tetragonal PbTiO3 [P4mm], P_O, 2c site, 2-fold coordinated by titanium, average site–Ti distance 1.97 Å
functional: DD-RSH-CAM
shortest P–O separation, defect charge +7: 1.60 Å
P off-site displacement, q = +7: 1.98 Å
shortest P–O separation, defect charge +6: 1.64 Å
P off-site displacement, q = +6: 1.96 Å
shortest P–O separation, defect charge +5: 1.68 Å
P off-site displacement, q = +5: 1.97 Å

O4 Sn1 Zn2 [P4122], P_Sn
functional: DFT (r2SCAN)
shortest P–O separation, defect charge +1: 1.71 Å
P off-site displacement, q = +1: 0.05 Å